DFT results

r²SCAN+rVV10 run on amorphous SiO2 with 4.1 OH per nm², C atom (bonded to 3 H and O; one of 4 alike) of intact adsorbed Hf(OMe)4, coverage 0.69 per nm² (remark: one small patch, and a learned potential made the glass; the surface is metastable, as it has a lower form) finished: d_C-H = 1.09 Å, d_C-O = 1.41 Å, Δz above the uppermost heavy atom of the adsorbate-free surface = 1.7 Å
r²SCAN+rVV10 run on H-covered GaN(000-1), reaction GaCH3(g) + H* → GaH(CH3)* (insertion in a surface bond) at a surface N atom, H on three top atoms in four, 1.05 nm² cell finished: zero-point energy correction to the activation energy from the adsorbed state = -0.16 eV, zero-point vibrational contribution to the energy of the activated complex, relative to the separated reactants = -0.10 eV, ΔZPE_ads before reaction = 0.06 eV, difference in zero-point energy between the product and the separated reactants (product minus reactants) = -0.02 eV
transition-state theory on ωB97M-V//r²SCAN+rVV10 run on a-Si3N4 with 4.3 NH2/nm² and 4.3 NH/nm², reaction Mo(CO)6 → Mo(CO)5* + CO at a full inhibitor layer of 1,2,4-triazole (bound by triazole + NH2* → C2H2N3* + NH3; 3.4 per nm²), less one molecule per cell,, surface cell area 1.16 nm², p = 10 Pa (remark: not checked against measurements; its edge-sharing tetrahedra may be unusually reactive; one patch of a glass that a learned potential made; the slab has a lower form; with estimated vibrations) finished: log10 of the site-normalised net rate (s⁻¹) at 150 °C, parallel reactions not considered = -10.5, log10 of the site-normalised net rate (s⁻¹) at 250 °C, parallel reactions not considered = -8.5, log10 of the site-normalised net rate (s⁻¹) at 350 °C, parallel reactions not considered = -7.2
r2SCAN run on Pca2_1 Hf0.5Zr0.5O2:(La,Sc) with 6.25% La and 6.25% Sc on the cation sublattice and 3.12% charge-compensating V_O on the O sublattice, stress-free, one Hf14Zr14La2Sc2O62 SQS, monodomain, 1 = long axis, 3 = polarization direction with fluorite as the nonpolar reference (remark: not checked against measurements; the polar phase is strongly distorted) finished: elastic stiffness coefficient c11 (Voigt notation) = 301 GPa, elastic stiffness coefficient c22 (Voigt notation) = 384 GPa, elastic stiffness coefficient c33 (Voigt notation) = 384 GPa, elastic stiffness coefficient c23 (Voigt notation) = 131 GPa, elastic stiffness coefficient c13 (Voigt notation) = 106 GPa, elastic stiffness coefficient c12 (Voigt notation) = 124 GPa
r2SCAN run on interstitial H at the coincidence interface of tetragonal MoSi2(110) with Ti(0001), one solute atom per 0.71 nm², matched at 4:9 surface cells, rotated by 0.1°, Ti strained by 2.8% and 2.5% (remark: not checked against measurements; an idealized interface, with no sites tried inside the Ti; the conductor would break within itself first) finished: free-surface segregation energy from an interstitial site in bulk MoSi2 (negative if bound) (solute on the Ti fracture surface) = -2.47 eV
LAK on r²SCAN geometries run on amorphous multicomponent oxide with In, Ga and Zn cations in a mole ratio of 1:4:1, O atom (bonded to 1 In and 2 Ga; to 1 In and 3 Ga without the defect; 2.55 Å from the defect) at an O vacancy holding two H (charge 0; as two H on metals; the missing O was bonded to 3 Ga; nearest metals Ga at 1.8 Å, Ga at 2.0 Å, Ga at 2.4 Å, Ga at 2.8 Å and Zn at 3.2 Å) (remark: such values missed their lab check; a learned potential made the glass) finished: ¹⁷O QCC (C_Q) = 3.59 MHz
PBEsol + non-self-consistent spin-orbit coupling run on Pt in Fm-3m, free-standing 3.05 nm thick (110) film, 22 atomic layers finished: Fermi-level DOS per atom = 1.80 states/(eV atom)
transition-state theory on optB88-vdW//r²SCAN+rVV10 (no better than guessing on published processes) run on W(110) (clean) vs. a-SiO2 (4.1 OH nm⁻²), initial uptake of MoCl5 after the inhibitor pentanenitrile (100 Pa; a layer with a one-molecule gap in each cell wherever it stays), precursor partial pressure 10 Pa (remark: r2SCAN+rVV10 missed its lab check on sticking probabilities; first steps on ideal surfaces, not a film's selectivity; one patch of a glass that a learned potential made; the slab has a lower form; this approach missed its lab check on selectivity; uptake on SiO2 may be too low; uptake on W(110) may be too high) finished: log10 of the ratio of the uptake rate on W(110) to that on SiO2 at 250 °C = 0.0, log10 of the ratio of the uptake rate on W(110) to that on SiO2 at 400 °C = 0.4, log10 of the ratio of the uptake rate on W(110) to that on SiO2 at 550 °C = 1.0
RPBE run on Ni diffusion along the Σ9 (114)[1-10] symmetric tilt grain boundary in bcc W (remark: the same calculation in r2SCAN missed its lab check) finished: Ni–V pair migration energy along [1-10] (W sites) = 1.91 eV, Ni–V pair migration energy along [22-1] (W sites) = 2.72 eV, Ni interstitial(cy) migration barrier along [1-10] = 1.79 eV
r²SCAN+rVV10 run on layered hexagonal (held flat) ZnO with Mg on 58.3% of the cation sites, stress-free, one quasi-random Mg28Zn20O48 cell finished: effective coordination number around Mg = 4.9, mean bond distance of Mg to its bonded neighbours = 2.032 Å, effective coordination number around Zn = 4.8, mean bond distance of Zn to its bonded neighbours = 2.044 Å, effective coordination number around O = 4.8, mean bond distance of O to its bonded neighbours = 2.037 Å
LDA run on a parallel bilayer of BN sliding from Ab Bc to Ab Ca stacking, under a vertical pressure of 0.5 GPa, sites lettered from the bottom, anions in capitals (remark: the same calculation in r2SCAN+rVV10 missed its lab check) finished: shear domain-wall width w from the Frenkel-Kontorova (FK) model = 6.03 nm
HISS run on interstitial N2 molecule in 1:3:2 amorphous In-Ga-Zn oxide (ratio In:Ga:Zn), n-type limit with E_F at the CBM, vs. N2 gas (remark: a learned potential made the glass; not checked against measurements; without dispersion) finished: SD of E_f over sites next to voids (q = 0) = 0.33 eV
ωB97X-V run on reactant complex of the gas-phase abstraction Ru(CH2CHCHCH2)(PhEt) + OH → Ru(cyclo[C(CHCH3)CHCHCHCHCH])(CH2CHCHCH2) + H2O, doublet; PhEt: ethylbenzene finished: Ru–O bond length (additional bond between the reactants) = 1.94 Å, Mayer bond index of the additional Ru–O bond joining the two reactants = 0.79, net charge of the first reactant fragment from Hirshfeld population analysis = 0.29 e, spin density summed over the first reactant's atoms = 0.98
r²SCAN+rVV10 run on monoclinic (P21/c) HfO2 with Mg on 6.25% of the cation sites and compensating vacancies on 3.12% of the O sites, clamped to the polar phase's (111) plane at 0% biaxial strain, in its own lowest orientation, one quasi-random Hf30Mg2O62 cell (remark: the monoclinic phase is strongly distorted) finished: V/N_cation = 34.53 Å³, mean biaxial stress (tension positive) = 3.2 GPa
r²SCAN+rVV10 run on pristine Ru(0001), O atom (bonded to O, and to Ru of the surface) of intact adsorbed O2, at a coverage of 0.99/nm² (remark: at best metastable, as a reacted form is lower) finished: internuclear distance of the oxygen-oxygen bond = 1.47 Å, adsorbate–surface O–Ru bond length = 1.95 Å, Δz above the uppermost heavy atom of the adsorbate-free surface = 1.9 Å
LAK + Boltzmann transport with a constant relaxation time run on hexagonal Ta4AlC3 in P63/mmc, r²SCAN geometry (remark: the same calculation in r2SCAN missed its lab check on Hall coefficients for a constant mean free path) finished: ordinary Hall effect (OHE) coefficient in a weak a-axis magnetic field at 295 K (negative for electrons) = -7.75 ×10⁻¹⁰ m³/C, normal Hall coefficient at 295 K in a weak magnetic field parallel to c (negative for n-type conduction) = -1.48 ×10⁻¹⁰ m³/C, orientation-averaged normal Hall coefficient at 295 K (low field, negative for n-type conduction) = -5.66 ×10⁻¹⁰ m³/C
HSE06 run on AlN, Al_i defect, charge +2, spin 1/2, about C3v symmetry, nucleus: Al with 4 N at 1.83 to 2.21 Å and 1 Al at 2.41 Å, 2.41 Å from the atom with the most spin, mean of 3 alike (remark: this charge is never the stable one) finished: aluminum-27 nuclear quadrupole coupling eQV_zz/h = 18.3 MHz, η_Q = 0.48, atomic spin population (Voronoi partitioning) = 0.044 electrons, s-orbital spin population in the atom's PAW sphere = -0.002 electrons, PAW-sphere p spin population of the atom = 0.005 electrons, d-orbital spin population in the atom's PAW sphere = 0.012 electrons
PBEsol + transition-state theory with r²SCAN vibrations run on orthorhombic HfSi in Pnma, Hf–Si vacancy pair (remark: the same calculation in r2SCAN missed its lab check on diffusion in compounds; a lower path may exist) finished: log10(D_defect,a / cm² s⁻¹) at 300 °C = -19.2
ωB97M-V//r²SCAN+rVV10 run on ZnF2(110), reaction Zn* + 2 F* + HI(g) → Zn vacancy + ZnFI(g) + HF(g) at a top Zn atom (originally bonded to 5 F), 1.65 nm² cell (remark: r2SCAN+rVV10 missed its lab check on which materials etch) finished: overall reaction energy per atom removed = 2.89 eV
RPBE//rev-vdW-DF2 run on c-[CH(SiCl2)CHCHCHCH] adsorbed on TaSi2(10-12) with Si termination (remark: the same calculation in rev-vdW-DF2 missed its lab check) finished: E_f (vs. HCl(g), SiH4(g), CH4(g), H2(g)) = 5.20 eV
ωB97X-D3(BJ) run on gaseous Zr(OMe)3(SMe), name: (methanethiolato)trimethoxozirconium finished: center–ligand internuclear distance R(Zr–O) = 1.914 Å, d(Zr–S) = 2.446 Å, narrowest O–Zr–O angle = 110 deg, widest angle at zirconium between two Zr–O bonds = 111 deg, smallest O–Zr–S bond angle = 107 deg, maximum bond angle θ(O-Zr-S) = 109 deg
HISS run on near-interfacial H_i defect in an a-HfO2/a-InGaZnO4 stack, 1.9 Å into the amorphous InGaZnO4 from interface 1, bonded to 1 O at charge +1, bonded to 1 O at charge -1, Fermi level at the VBM of amorphous InGaZnO4, against H2 molecules (remark: one site in one model; its depth differs with its charge; not checked against measurements) finished: formation energy of the +1 charge state = -3.97 eV
PBE0-D3(BJ)//ωB97X-D3(BJ) run on gaseous MoCp⁻, septet, anion of: (cyclopentadienyl)molybdenum (remark: the quintet is spin-contaminated, so the true gap may differ much) finished: spin-state electronic energy gap (quintet minus septet) = 0.63 eV
PBE0-D3(BJ) run on gas-phase reaction [Zr(NHMe)4]2 → 2 Zr(NHMe)4 (remark: not checked against measurements) finished: dissociation enthalpy at 298 K = 150.0 kJ/mol, reaction entropy change at 298 K, 1 bar = 265 J/(mol K)